1. Pu$_{6}$CuRb$_{5}$Cl$_{36}$ (P3): r2SCAN+U volume per atom 33 Å3/atom
2. NaLi2Ga2O3(BO3) (Cmc21): hybrid DFT (HSE06) theoretical direct gap E$_{g}$^dir 4.17 eV, theoretical E$_{g}$ (with SOC) 4.17 eV
3. Fe$_{2}$Zn$_{4}$O$_{7}$ (C2/m): r2SCAN+U ΔH$_{f}$ -1.5 eV/atom
4. TaAlN$_{2}$ (P6$_{3}$/mmc): DFT (r2SCAN) volume per atom 9 Å3/atom
5. Ga$_{7}$AgGd$_{8}$O$_{24}$ (P2$_{1}$/c): DFT (r2SCAN) (remark: the magnetic order is undecided) net magnetic moment μ 0.0 Bohr magnetons per atom
6. hP16-WB$_{3}$, (30$\bar{3}$4) facet: DFT (r2SCAN) surface energy γ 3.1 J m-2
7. Ag8Ru8O27 (P1), neutral O vacancy: DFT (r2SCAN) change in total cell magnetization due to one vacancy -0.24 Bohr magnetons
8. CsSiB2 (I4/mmm): r2SCAN+rVV10 net magnetic moment μ 0.0 Bohr magnetons per atom
9. Ca2ZnO3 (Cmc21), (100) surface: DFT (r2SCAN) surface energy γ 0.9 J m-2
10. CsSbSe$_{2}$ (P$\bar{3}$m1): hybrid DFT (HSE06) theoretical direct gap E$_{g}$^dir 2.76 eV, theoretical E$_{g}$ (with SOC) 2.73 eV
11. Cs3In2Sb3 (Cmcm): DFT (r2SCAN) volume per atom 41 Å3/atom
12. Ta4CN3 (C2): DFT (r2SCAN) volume per atom 11 Å3/atom